When SnK$_4$Se$_4$ in Pnma, #62 is calculated with HSE06, the calculated least direct gap is 2.67 eV, the calculated band gap with spin-orbit coupling is 2.62 eV and the calculated least direct gap with spin-orbit coupling is 2.62 eV.